First-principles data

crystal; symmetry; functional; elastic stiffness coefficient c44 [GPa]; isotropic Poisson ratio (VRH); longitudinal wave velocity of the polycrystalline aggregate [km s⁻¹]; shear sound speed (polycrystalline) [km s⁻¹]; elastic Debye temperature θD [K]
tetragonal Be2Cd2MgTe5; I-4m2, no. 119; PET-MAD-S 1.6 (machine-learned potential); 24.41; 0.299; 3.741; 2.002; 215.6